Simulation summary

DFT (r2SCAN) gives an O atom (bonded to 1 In, 2 Ga and 1 Zn; 3.55 Å from the defect) at interstitial H (charge -1; as H on metal; nearest metals Zn at 1.7 Å, Zn at 1.7 Å, Ga at 2.6 Å, Ga at 3.1 Å and In at 3.3 Å) in amorphous indium gallium zinc oxide with an atomic ratio of In:Ga:Zn = 1:4:1 (remark: not checked against measurements; a learned potential made the glass; usually not the lowest form at this charge; without the cell's charged background, about 0.2 eV higher per unit of positive charge; with the core hole its sign may differ) an initial-state ΔBE(O 1s) vs. the O mean in the defect-free film of 0.18 eV and an initial-state O 1s core-level shift (CLS) from the same atom's binding energy in the pristine structure of -0.23 eV.